Relaxed structures from a DFT study of N on O's site near the interface of SiO2 on the polar faces of GaN

They can include metastable forms and reference structures, such as a clean host or a free molecule. Learned potentials proposed many of the starting structures, and made any amorphous part.

A periodic cell (Ga79H6N76O72Si33, charge +2, net moment 1 μB), relaxed in HSE06:
266
Lattice="11.4786 0 0 -0.4415 11.4701 0 0.483 -0.349 25.1699" pbc="T T T"
N 8.367 7.242 0.482
N 5.247 7.964 0.497
N 4.466 11.027 0.594
N 9.277 4.147 0.661
N 6.143 4.912 0.717
N 1.811 0.328 0.799
N 0.92 3.411 0.824
N 3.067 5.737 0.764
N -0.011 6.426 0.764
N 2.107 8.768 0.838
N 7.588 10.329 0.835
N 10.246 1.135 0.86
N 7.095 1.899 0.861
N 10.607 9.54 0.858
N 4.019 2.681 0.988
Ga 7.94 5.428 1.252
Ga 10.149 7.717 1.315
Ga 7.06 8.521 1.296
Ga 3.967 9.283 1.307
Ga 6.636 0.093 1.389
Ga 3.615 0.834 1.386
Ga 8.898 2.385 1.406
Ga 11.011 4.669 1.385
Ga 4.88 6.195 1.394
Ga 0.5 1.627 1.465
Ga 5.798 3.18 1.5
Ga 2.66 3.938 1.463
Ga 1.687 6.969 1.504
Ga 0.865 10.076 1.521
Ga 9.331 10.857 1.493
N 7.977 5.474 3.225
N 7.077 8.504 3.241
N 6.65 0.099 3.329
N 3.589 0.852 3.338
N 11.059 4.684 3.324
N 4.89 6.238 3.306
N 10.162 7.75 3.276
N 4.012 9.275 3.259
N 0.511 1.639 3.384
N 8.873 2.401 3.35
N 5.793 3.176 3.407
N 2.683 3.947 3.374
N 1.788 6.989 3.395
N 0.913 10.055 3.408
N 9.318 10.815 3.406
Ga 8.406 7.237 3.945
Ga 1.827 0.369 4.032
Ga 10.209 1.14 4.022
Ga 7.112 1.879 4.003
Ga 4.015 2.65 4.011
Ga 0.914 3.433 4.011
Ga 9.284 4.201 3.963
Ga 6.238 4.974 3.982
Ga 3.139 5.72 4.013
Ga -0.004 6.472 3.991
Ga 5.332 8.017 3.973
Ga 2.261 8.787 4.005
Ga 10.623 9.516 4.016
Ga 7.535 10.29 3.972
Ga 4.461 11.052 3.995
N 7.109 1.891 5.928
N 4.016 2.665 5.948
N 0.931 3.433 5.929
N 9.3 4.218 5.9
N 6.238 4.98 5.915
N 3.171 5.728 5.928
N 0.046 6.491 5.926
N 8.43 7.254 5.893
N 5.357 8.021 5.915
N 2.285 8.804 5.936
N 10.667 9.531 5.937
N 7.561 10.296 5.915
N 4.477 11.063 5.936
N 1.83 0.364 5.955
N 10.221 1.139 5.956
Ga 8.873 2.427 6.542
Ga 1.843 7.007 6.538
Ga 6.691 0.107 6.58
Ga 3.592 0.871 6.588
Ga 0.523 1.651 6.594
Ga 5.798 3.192 6.563
Ga 2.686 3.958 6.583
Ga 11.075 4.692 6.557
Ga 7.989 5.484 6.598
Ga 4.926 6.241 6.608
Ga 10.19 7.766 6.576
Ga 7.123 8.524 6.59
Ga 4.05 9.287 6.612
Ga 0.944 10.058 6.611
Ga 9.339 10.802 6.566
N 6.718 0.119 8.525
N 3.601 0.878 8.525
N 0.557 1.647 8.531
N 8.876 2.436 8.459
N 5.8 3.208 8.499
N 2.672 3.984 8.511
N 11.094 4.687 8.484
N 7.99 5.489 8.547
N 1.891 7.022 8.45
N 10.213 7.778 8.511
N 7.152 8.537 8.538
N 9.386 10.792 8.501
N 4.947 6.25 8.554
N 4.084 9.296 8.568
N 0.967 10.068 8.568
Ga 10.219 1.155 9.028
Ga 0.116 6.497 9.005
Ga 7.124 1.93 9.138
Ga 4.01 2.709 9.078
Ga 9.325 4.202 9.142
Ga 4.508 11.111 9.148
Ga 1.858 0.374 9.242
Ga 0.93 3.435 9.21
Ga 3.172 5.747 9.204
Ga 8.464 7.261 9.215
Ga 5.421 8.008 9.227
Ga 2.289 8.774 9.167
Ga 10.702 9.525 9.231
Ga 7.629 10.321 9.177
Ga 6.232 4.962 9.251
N 10.203 1.173 10.894
N 0.208 6.513 10.857
N 3.966 2.745 10.957
N 7.107 1.948 11.075
N 9.329 4.203 11.075
N 3.207 5.748 11.128
N 2.346 8.791 11.105
N 7.716 10.358 11.111
N 4.514 11.135 11.135
N 0.87 3.416 11.216
N 6.211 4.942 11.244
N 8.484 7.26 11.176
N 5.465 8.048 11.232
N 1.9 0.394 11.272
N 10.77 9.48 11.273
Ga 4.1 9.321 11.501
Ga 11.082 4.838 11.596
Ga 6.784 0.157 11.702
Ga 3.708 1.03 11.701
Ga 0.406 1.562 11.723
Ga 8.901 2.41 11.667
Ga 5.707 3.118 11.732
Ga 10.328 7.584 11.67
Ga 9.516 10.903 11.677
Ga 2.689 3.978 11.808
Ga 8.001 5.447 11.795
Ga 1.867 6.989 11.795
Ga 4.916 6.253 11.949
Ga 7.257 8.613 11.893
Ga 1.082 10.032 11.948
O 10.627 6.085 13.021
O 11.03 0.388 13.16
O 4.931 2.167 13.227
H 2.682 3.871 13.336
H 1.644 6.963 13.31
O 8.996 2.028 13.434
O 6.726 -0.118 13.451
O 8.205 5.367 13.588
O 7.469 8.973 13.671
O 1.559 9.834 13.687
O 4.95 6.353 13.769
Si 9.904 0.981 14.24
Si 9.645 5.614 14.232
Si 7.177 10.399 14.385
O 3.388 8.162 14.747
O 8.615 11.142 14.703
Si 5.057 2.553 14.814
O 6.168 3.747 14.889
O 10.225 4.269 14.878
Si 2.545 9.533 14.908
O 3.658 10.725 14.924
Si 4.069 6.726 15.064
O 2.894 5.6 15.225
O 9.74 6.837 15.288
O 10.671 1.732 15.45
O 3.641 3.05 15.416
O 1.086 3.559 15.582
O 5.562 1.303 15.685
O 6.231 10.318 15.711
Si 11.005 3.268 15.866
Si 2.558 4.159 15.873
Si 4.875 11.189 15.89
O 7.474 5.94 16.084
Si 6.893 4.402 16.174
O 1.793 9.458 16.332
O 4.881 6.831 16.512
Si 8.657 7.014 16.454
O 8.036 3.394 16.695
O 8.398 8.607 16.656
O 10.785 9.839 16.899
O 5.751 4.514 17.328
O 10.502 3.486 17.407
O 4.384 10.977 17.412
O 2.555 4.398 17.45
Si 0.766 9.514 17.542
Si 9.283 9.686 17.489
O 8.447 11.057 17.649
Si 5.397 6.014 17.84
O 9.241 6.562 17.895
Si 8.99 3.318 18.005
O 0.769 8.113 18.383
O 1.247 10.657 18.605
O 6.718 6.503 18.715
O 8.82 1.926 18.779
Si 5.184 -0.067 18.905
Si 8.325 0.414 18.93
Si 2.866 4.959 18.898
O 4.179 5.914 18.902
O 9.591 9.234 19.026
O 6.731 0.321 19.056
O 8.498 4.437 19.081
Si 8.258 6.037 19.067
O 4.296 1.206 19.356
O 1.632 5.83 19.48
Si 1.175 7.345 19.741
O 3.097 3.643 19.773
O 4.418 10.053 19.789
Si 1.529 -0.233 20.106
O 1.819 1.351 20.153
Si 3.253 2.117 20.188
O 8.956 -0.221 20.295
O 2.476 8.118 20.389
Si 9.673 10.136 20.368
O 8.756 6.642 20.486
O 11.087 10.879 20.619
O 11.392 7.276 20.789
Si 3.328 9.426 20.761
O 2.223 10.556 21.1
Si 9.872 7.444 21.327
O 9.49 9.003 21.497
O 3.812 2.294 21.686
O 4.353 8.618 21.965
O 5.322 0.23 22.422
Si 4.659 1.627 22.837
O 9.725 6.906 22.902
N 5.201 8.784 22.955
O 1.083 0.475 23.529
O 8.308 4.247 23.541
O 10.961 4.589 23.502
O 7.046 6.507 23.535
O 9.904 2.161 23.579
O 5.602 2.731 23.567
O 2.191 5.027 23.552
O 4.997 5.566 23.634
O 1.017 7.706 23.712
O 7.549 -0.314 23.812
O 7.95 8.659 23.762
O 2.516 9.939 23.809
Ga 5.372 10.639 23.786
O 9.716 10.564 23.824
Si 5.58 7.215 23.923
Si 8.507 7.153 23.923
O 3.572 1.097 23.976
Si 9.743 3.689 24.006
Ga 6.556 4.257 23.955
Ga 0.58 5.908 23.968
O 3.567 7.307 23.965
Ga 10.858 0.739 24.065
Si 2.415 -0.001 24.212
Si 3.457 5.641 24.221
Si 2.322 8.397 24.288
Si 8.253 10.158 24.25
H 7.567 1.516 25.01
H 1.436 3.07 24.973
H 11.064 9.287 25.012
H 4.571 2.372 25.145

A periodic cell (Ga79H6N76O72Si33, charge +2, net moment 1 μB), relaxed in HSE06:
266
Lattice="11.4786 0 0 -0.4415 11.4701 0 0.483 -0.349 25.1699" pbc="T T T"
N 8.372 7.087 0.445
N 5.349 8.054 0.494
N 4.453 11.063 0.607
N 9.312 4.112 0.722
N 6.156 4.878 0.716
N 3.118 5.762 0.712
N 1.806 0.316 0.771
N 10.243 1.116 0.825
N 0.943 3.406 0.817
N 0.031 6.408 0.788
N 2.148 8.76 0.8
N 10.602 9.504 0.832
N 7.595 10.313 0.822
N 7.107 1.897 0.9
N 4.016 2.669 0.968
Ga 7.939 5.359 1.348
Ga 4.903 6.232 1.313
Ga 10.169 7.671 1.29
Ga 7.147 8.488 1.292
Ga 3.986 9.3 1.286
Ga 6.634 0.085 1.401
Ga 3.591 0.835 1.395
Ga 0.506 1.617 1.433
Ga 8.909 2.344 1.439
Ga 2.691 3.974 1.424
Ga 11.061 4.663 1.419
Ga 5.785 3.156 1.515
Ga 1.756 6.963 1.469
Ga 0.88 10.043 1.479
Ga 9.342 10.833 1.463
N 7.122 8.484 3.235
N 4.032 9.271 3.243
N 6.663 0.084 3.337
N 3.59 0.845 3.34
N 2.7 3.947 3.35
N 11.074 4.67 3.344
N 7.987 5.443 3.273
N 4.916 6.242 3.257
N 10.172 7.727 3.26
N 0.517 1.629 3.359
N 8.886 2.382 3.369
N 5.795 3.164 3.416
N 1.811 6.984 3.374
N 0.924 10.04 3.376
N 9.334 10.803 3.382
Ga 5.355 8.01 3.947
Ga 1.827 0.353 4.016
Ga 10.228 1.12 4.02
Ga 7.118 1.866 4.01
Ga 4.013 2.645 4.008
Ga 0.939 3.419 4
Ga 9.307 4.176 3.989
Ga 6.228 4.967 3.987
Ga 3.165 5.721 3.986
Ga 0.024 6.467 3.978
Ga 8.431 7.221 3.959
Ga 2.278 8.778 3.985
Ga 10.637 9.499 3.993
Ga 7.557 10.278 3.966
Ga 4.468 11.043 3.991
N 1.835 0.353 5.941
N 7.116 1.883 5.933
N 4.021 2.658 5.944
N 0.944 3.422 5.92
N 9.312 4.205 5.915
N 6.242 4.973 5.917
N 3.185 5.723 5.909
N 0.06 6.484 5.917
N 8.443 7.242 5.9
N 5.371 8.015 5.897
N 2.296 8.798 5.92
N 10.677 9.52 5.92
N 7.574 10.288 5.909
N 4.485 11.057 5.931
N 10.232 1.126 5.953
Ga 8.883 2.412 6.545
Ga 1.857 7.001 6.526
Ga 6.699 0.097 6.576
Ga 3.596 0.863 6.579
Ga 0.534 1.642 6.589
Ga 5.802 3.185 6.562
Ga 2.696 3.956 6.575
Ga 11.092 4.685 6.553
Ga 7.995 5.473 6.601
Ga 4.934 6.239 6.601
Ga 10.205 7.757 6.571
Ga 7.133 8.516 6.585
Ga 4.06 9.279 6.599
Ga 0.953 10.047 6.599
Ga 9.352 10.789 6.562
N 1.897 7.017 8.441
N 6.724 0.112 8.521
N 3.603 0.873 8.517
N 0.562 1.642 8.527
N 8.881 2.428 8.461
N 5.804 3.203 8.497
N 2.676 3.982 8.504
N 11.101 4.682 8.48
N 7.994 5.483 8.549
N 4.952 6.247 8.548
N 10.22 7.772 8.506
N 7.158 8.532 8.533
N 9.393 10.784 8.497
N 4.089 9.29 8.557
N 0.972 10.062 8.559
Ga 10.225 1.147 9.025
Ga 0.124 6.492 9.002
Ga 7.127 1.925 9.136
Ga 4.012 2.703 9.072
Ga 9.331 4.197 9.139
Ga 4.511 11.105 9.139
Ga 1.862 0.367 9.237
Ga 0.936 3.43 9.206
Ga 6.233 4.958 9.25
Ga 3.177 5.744 9.198
Ga 8.47 7.257 9.211
Ga 5.426 8.004 9.221
Ga 2.294 8.77 9.16
Ga 10.708 9.519 9.228
Ga 7.635 10.316 9.174
N 10.204 1.169 10.892
N 0.208 6.509 10.856
N 3.965 2.742 10.95
N 7.105 1.947 11.072
N 9.33 4.2 11.072
N 3.207 5.746 11.122
N 2.347 8.791 11.101
N 7.718 10.355 11.109
N 4.514 11.134 11.126
N 0.87 3.413 11.213
N 6.207 4.942 11.245
N 8.485 7.259 11.173
N 5.466 8.047 11.225
N 1.899 0.39 11.269
N 10.771 9.477 11.269
Ga 4.102 9.321 11.493
Ga 11.082 4.835 11.596
Ga 6.784 0.154 11.695
Ga 3.707 1.027 11.695
Ga 0.406 1.559 11.721
Ga 8.9 2.407 11.663
Ga 5.704 3.116 11.731
Ga 10.329 7.581 11.668
Ga 9.517 10.9 11.676
Ga 2.69 3.975 11.804
Ga 8 5.445 11.791
Ga 1.868 6.987 11.791
Ga 4.912 6.256 11.948
Ga 7.257 8.611 11.892
Ga 1.081 10.028 11.948
O 10.622 6.083 13.023
O 11.018 0.385 13.162
O 4.915 2.176 13.226
H 2.682 3.871 13.331
H 1.645 6.967 13.305
O 6.712 -0.118 13.444
O 8.988 2.029 13.429
O 8.196 5.37 13.584
O 7.456 8.976 13.671
O 1.532 9.841 13.694
O 4.917 6.399 13.766
Si 9.89 0.98 14.24
Si 9.634 5.619 14.233
Si 7.159 10.401 14.385
O 8.596 11.145 14.707
Si 5.036 2.564 14.814
O 3.327 8.169 14.795
O 6.138 3.767 14.887
O 10.207 4.276 14.889
Si 2.509 9.557 14.927
O 3.639 10.734 14.921
Si 4.032 6.739 15.068
O 2.873 5.594 15.209
O 9.72 6.846 15.287
O 3.62 3.051 15.427
O 10.652 1.733 15.451
O 1.065 3.555 15.592
O 5.552 1.313 15.676
O 6.208 10.324 15.708
Si 10.982 3.267 15.873
Si 2.535 4.164 15.878
Si 4.856 11.201 15.888
O 7.45 5.953 16.079
Si 6.864 4.417 16.174
O 1.752 9.534 16.352
O 4.847 6.835 16.513
Si 8.635 7.024 16.451
O 8.005 3.405 16.693
O 8.379 8.617 16.661
O 10.744 9.886 16.932
O 5.723 4.524 17.33
O 10.471 3.478 17.413
O 2.524 4.433 17.45
O 4.359 11.006 17.41
Si 9.241 9.703 17.509
Si 0.732 9.582 17.57
O 8.379 11.059 17.671
Si 5.359 6.021 17.843
O 9.213 6.569 17.894
Si 8.954 3.321 18.005
O 0.753 8.188 18.421
O 1.194 10.739 18.63
O 6.685 6.514 18.707
O 8.773 1.933 18.787
Si 5.124 -0.041 18.911
Si 8.266 0.425 18.948
Si 2.818 4.993 18.903
O 4.145 5.927 18.909
O 9.544 9.249 19.047
O 6.671 0.348 19.088
O 8.465 4.443 19.08
Si 8.221 6.044 19.058
O 4.223 1.229 19.352
O 1.589 5.88 19.472
O 3.012 3.672 19.778
Si 1.137 7.39 19.77
O 4.34 10.075 19.777
Si 1.478 -0.191 20.148
Si 3.219 2.16 20.214
O 8.903 -0.206 20.315
O 1.783 1.389 20.251
Si 9.62 10.148 20.393
O 8.705 6.644 20.484
O 2.437 8.139 20.452
O 11.033 10.898 20.649
O 11.333 7.31 20.795
Si 3.283 9.461 20.794
O 2.168 10.581 21.129
Si 9.808 7.458 21.332
O 9.414 9.01 21.517
O 3.873 2.385 21.674
O 4.369 8.687 21.972
O 5.253 0.196 22.319
Si 4.675 1.611 22.789
O 9.645 6.886 22.883
N 5.148 8.95 22.977
O 4.858 5.062 23.439
O 1.025 0.451 23.538
O 6.966 6.462 23.494
O 9.825 2.211 23.594
O 5.804 2.495 23.568
O 10.966 4.647 23.558
O 2.171 4.984 23.596
O 8.422 4.591 23.725
O 0.958 7.739 23.743
O 9.573 10.559 23.747
O 7.537 8.76 23.753
O 2.498 9.92 23.787
Ga 5.29 10.775 23.805
O 7.473 -0.161 23.901
O 3.551 1.085 23.913
Si 8.565 6.294 23.895
O 3.515 7.248 23.855
Si 6.207 7.84 23.936
Ga 10.779 0.712 24.034
Ga 6.339 4.201 23.991
Ga 0.668 5.926 24.002
Si 9.832 3.706 24.117
Si 3.535 5.609 24.1
Si 2.391 -0.022 24.177
Si 2.353 8.344 24.237
Si 8.116 10.199 24.239
H 7.556 1.498 25.048
H 1.46 3.101 24.966
H 11.076 9.212 24.981
H 4.566 2.316 25.126

A periodic cell (Ga79H6N76O72Si33, charge +1), relaxed in HSE06:
266
Lattice="11.4786 0 0 -0.4415 11.4701 0 0.483 -0.349 25.1699" pbc="T T T"
N 8.34 7.226 0.465
N 2.262 8.817 0.531
N 5.315 8.039 0.595
N 4.519 11.084 0.602
N 9.316 4.185 0.678
N 6.181 4.872 0.738
N 3.149 5.691 0.735
N 0.05 6.469 0.698
N 1.82 0.415 0.818
N 0.942 3.441 0.843
N 10.645 9.546 0.806
N 7.641 10.338 0.829
N 10.242 1.168 0.874
N 7.131 1.913 0.89
N 4.04 2.692 0.966
Ga 10.178 7.721 1.236
Ga 7.948 5.43 1.253
Ga 1.807 7.019 1.303
Ga 7.112 8.541 1.319
Ga 4.007 9.335 1.282
Ga 0.952 10.068 1.35
Ga 6.694 0.109 1.399
Ga 3.631 0.864 1.362
Ga 8.918 2.425 1.419
Ga 11.059 4.723 1.358
Ga 4.923 6.183 1.361
Ga 0.496 1.672 1.475
Ga 5.809 3.171 1.528
Ga 2.69 3.954 1.463
Ga 9.384 10.872 1.475
N 8.002 5.487 3.235
N 10.189 7.76 3.221
N 4.041 9.302 3.238
N 6.69 0.108 3.34
N 3.619 0.868 3.327
N 11.091 4.709 3.307
N 4.929 6.252 3.291
N 1.839 7.025 3.261
N 7.12 8.522 3.258
N 0.962 10.052 3.29
N 0.526 1.656 3.395
N 8.897 2.425 3.367
N 5.81 3.179 3.432
N 2.711 3.956 3.379
N 9.355 10.828 3.394
Ga 0.055 6.506 3.909
Ga 8.448 7.249 3.928
Ga 5.36 8.032 3.943
Ga 2.288 8.797 3.945
Ga 10.677 9.524 3.946
Ga 1.851 0.362 3.975
Ga 10.232 1.154 4.014
Ga 7.14 1.892 4.007
Ga 4.03 2.66 4.012
Ga 0.938 3.452 3.996
Ga 9.319 4.227 3.954
Ga 6.261 4.987 3.973
Ga 3.162 5.75 3.956
Ga 7.578 10.302 3.969
Ga 4.488 11.07 3.979
N 1.852 0.365 5.917
N 7.131 1.9 5.935
N 0.952 3.444 5.92
N 9.325 4.23 5.898
N 6.259 4.989 5.914
N 3.188 5.745 5.892
N 0.081 6.508 5.871
N 8.46 7.264 5.883
N 5.381 8.033 5.898
N 2.308 8.812 5.893
N 10.701 9.54 5.89
N 7.589 10.307 5.916
N 4.501 11.074 5.927
N 10.241 1.146 5.955
N 4.034 2.673 5.952
Ga 8.898 2.437 6.532
Ga 11.103 4.714 6.526
Ga 1.865 7.02 6.506
Ga 10.225 7.776 6.536
Ga 9.371 10.803 6.543
Ga 6.714 0.115 6.572
Ga 3.607 0.877 6.568
Ga 0.549 1.655 6.566
Ga 5.817 3.201 6.555
Ga 2.707 3.976 6.559
Ga 8.011 5.495 6.584
Ga 4.942 6.253 6.581
Ga 7.147 8.531 6.571
Ga 4.069 9.295 6.583
Ga 0.969 10.063 6.576
N 1.904 7.029 8.427
N 6.734 0.123 8.522
N 3.614 0.883 8.513
N 0.576 1.65 8.514
N 8.891 2.439 8.454
N 5.815 3.212 8.497
N 2.69 3.992 8.496
N 11.111 4.697 8.463
N 8.003 5.495 8.541
N 4.96 6.254 8.537
N 10.232 7.784 8.485
N 7.168 8.541 8.527
N 0.985 10.073 8.545
N 9.406 10.792 8.488
N 4.097 9.3 8.55
Ga 10.238 1.156 9.009
Ga 0.131 6.504 8.988
Ga 7.137 1.934 9.132
Ga 4.024 2.712 9.069
Ga 9.342 4.207 9.121
Ga 2.302 8.78 9.147
Ga 4.52 11.115 9.133
Ga 1.875 0.377 9.229
Ga 0.946 3.441 9.183
Ga 6.242 4.966 9.239
Ga 3.185 5.754 9.183
Ga 8.482 7.267 9.196
Ga 5.435 8.01 9.207
Ga 10.722 9.527 9.211
Ga 7.646 10.325 9.164
N 0.211 6.511 10.846
N 10.214 1.171 10.88
N 3.975 2.744 10.955
N 7.111 1.947 11.076
N 9.339 4.2 11.055
N 3.212 5.751 11.109
N 2.353 8.792 11.093
N 7.726 10.358 11.106
N 4.521 11.135 11.122
N 0.879 3.415 11.198
N 6.211 4.938 11.241
N 8.492 7.261 11.168
N 5.472 8.044 11.22
N 1.911 0.392 11.273
N 10.782 9.477 11.261
Ga 4.108 9.322 11.479
Ga 11.089 4.833 11.581
Ga 6.79 0.152 11.698
Ga 3.723 1.032 11.719
Ga 0.415 1.561 11.704
Ga 8.91 2.408 11.652
Ga 5.708 3.109 11.741
Ga 10.336 7.582 11.659
Ga 9.527 10.9 11.666
Ga 2.695 3.981 11.794
Ga 8.008 5.441 11.773
Ga 1.874 6.989 11.778
Ga 4.915 6.251 11.941
Ga 7.261 8.614 11.886
Ga 1.091 10.029 11.949
O 10.628 6.055 13.02
O 11.01 0.369 13.155
O 4.892 2.109 13.239
H 2.687 3.887 13.324
H 1.643 6.957 13.292
O 6.698 -0.116 13.449
O 8.993 2.026 13.419
O 8.202 5.325 13.563
O 7.43 8.975 13.67
O 1.556 9.831 13.694
O 4.898 6.342 13.765
Si 9.883 0.968 14.232
Si 9.63 5.594 14.226
Si 7.136 10.4 14.391
O 8.578 11.142 14.704
Si 5.007 2.482 14.841
O 3.316 8.119 14.783
O 6.13 3.671 14.896
O 10.196 4.271 14.928
Si 2.492 9.501 14.951
O 3.616 10.674 15.032
Si 4.025 6.695 15.073
O 2.869 5.553 15.255
O 9.689 6.843 15.256
O 10.647 1.715 15.444
O 3.591 3.004 15.424
O 1.048 3.538 15.637
O 6.204 10.304 15.724
O 5.477 1.246 15.761
Si 10.965 3.242 15.9
Si 2.529 4.12 15.92
Si 4.833 11.124 16.002
O 7.449 5.887 16.053
Si 6.855 4.356 16.171
Si 8.618 6.976 16.441
O 1.704 9.423 16.354
O 4.857 6.809 16.505
O 7.988 3.346 16.706
O 8.346 8.562 16.685
O 10.722 9.805 16.954
O 5.708 4.488 17.315
O 10.444 3.412 17.44
O 2.546 4.353 17.497
Si 9.217 9.643 17.534
O 4.397 10.828 17.532
Si 0.715 9.516 17.598
O 8.364 11.007 17.699
Si 5.366 5.99 17.833
O 9.221 6.493 17.863
Si 8.924 3.262 18.029
O 0.761 8.143 18.479
O 1.178 10.72 18.6
O 6.7 6.483 18.674
O 8.71 1.877 18.806
Si 2.86 4.932 18.946
O 4.166 5.896 18.908
Si 8.243 0.355 18.99
Si 8.229 6.006 19.048
Si 5.119 -0.213 19.058
O 8.449 4.402 19.089
O 9.523 9.195 19.07
O 6.661 0.217 19.171
O 4.228 1.096 19.398
O 1.635 5.824 19.51
O 3.13 3.618 19.82
Si 1.162 7.333 19.826
O 4.338 9.956 20.019
Si 1.466 -0.19 20.116
O 1.804 1.388 20.23
O 8.895 -0.26 20.348
Si 3.277 2.09 20.257
O 8.701 6.649 20.448
Si 9.631 10.118 20.401
O 2.413 8.099 20.54
O 11.006 10.936 20.595
O 11.33 7.201 20.808
Si 3.21 9.421 21.048
O 2.074 10.571 21.141
Si 9.815 7.408 21.335
O 9.5 8.983 21.532
O 3.968 2.269 21.705
O 5.336 0.064 22.309
N 3.692 9.027 22.75
Si 4.784 1.48 22.812
O 9.58 6.843 22.87
O 5.09 8.909 23.199
O 4.872 4.427 23.522
O 10.966 4.632 23.499
O 6.817 6.56 23.544
O 1.314 7.547 23.48
O 5.988 2.192 23.64
O 9.742 2.23 23.605
O 8.294 4.424 23.626
O 2.247 4.854 23.616
O 1.048 1.049 23.683
O 7.628 -0.323 23.785
O 4.122 6.804 23.81
O 7.934 8.634 23.779
O 1.639 10.081 23.849
O 9.766 10.606 23.815
Ga 5.437 10.757 23.831
O 3.643 0.955 23.92
Ga 0.747 5.851 23.916
Si 8.375 7.062 23.908
Si 2.397 8.626 23.918
Si 9.732 3.774 24.024
Ga 6.554 3.959 23.976
Si 5.561 7.475 24.037
Ga 10.776 0.849 24.074
Si 3.682 5.255 24.123
Si 2.258 0.179 24.221
Si 8.31 10.135 24.238
H 7.568 1.538 25.038
H 1.461 3.067 24.991
H 11.098 9.326 24.962
H 4.604 2.367 25.123
